First-principles data

r2SCAN+D3(BJ) predicts that ZrPtSe4 [C2/m] has a volume per atom of 24.1 Å^3/atom.